ordered In<sub>0.25</sub>Ga<sub>0.75</sub>Se (space group P6<sub>3</sub>mc) by DD-r2SCANH with spin-orbit coupling -> computed band gap E<sub>g</sub> 1.9 eV
PbAs2Te4 (space group C2/m) by HSE -> computed band gap E<sub>g</sub> 0.9 eV
CdBe<sub>3</sub>Te<sub>4</sub> (space group Pmn2<sub>1</sub>) by HSE -> computed band gap E<sub>g</sub> 2.5 eV
AlGe<sub>8</sub>P (space group Imm2) by B3LYP -> computed band gap E<sub>g</sub> 0.8 eV
KAgTa<sub>2</sub>Si<sub>4</sub>O<sub>14</sub> (space group Pc) by HSEsol -> computed band gap E<sub>g</sub> 5.3 eV
Cs<sub>2</sub>Rb<sub>3</sub>KTa<sub>2</sub>O<sub>8</sub> (space group R3) by PBE0 -> computed band gap E<sub>g</sub> 5.6 eV
ZnBe4Te5 (space group I-4) by r2SCAN+rVV10 -> computed band gap E<sub>g</sub> 2.4 eV
Cs3GeTe3 (space group C2/c) by HSE -> computed band gap E<sub>g</sub> 1.9 eV
Ca<sub>4</sub>SnO<sub>5</sub> (space group I4/m) by r2SCAN+rVV10 -> computed band gap E<sub>g</sub> 1.9 eV
InSn<sub>2</sub>SbO<sub>8</sub> (space group Immm) by r²SCAN -> computed band gap E<sub>g</sub> 1.4 eV
β-B2O3 (space group Cmc21) by HSE -> computed band gap E<sub>g</sub> 10.6 eV [experiment: B2O3 (α, hexagonal, P3121): band gap 9.0 eV]
ordered Sn<sub>0.5</sub>Ge<sub>0.5</sub>S<sub>2</sub> (space group I-42m) by G0W0 with spin-orbit coupling -> computed band gap E<sub>g</sub> 2.4 eV